Simulation summary

Formula & Space group & Method & Calculated energy band gap [eV] \\
\hline
Sn2SeTe & Pmn21 & HSEsol & 0.75 \\